Relaxed structures from a DFT study of the gas-phase silylation CrO2Cl2 + SiH2Cl2 → CrO2(SiHCl2)Cl + HCl

They can include metastable forms and fragments. Learned potentials proposed many of the starting structures.

A free molecule (3 Cl, 1 Cr, 1 H, 2 O and 1 Si atoms, singlet), relaxed in ωB97X-D3(BJ):
8
pbc="F F F"
Cr 0.925 0.866 -0.391
Cl 1.394 0.054 -2.275
Cl 0.063 -2.426 0.585
Si -0.744 -0.571 0.485
H -1.173 -0.115 1.814
Cl -2.293 -0.538 -0.819
O 1.831 0.634 0.843
O -0.004 2.096 -0.243
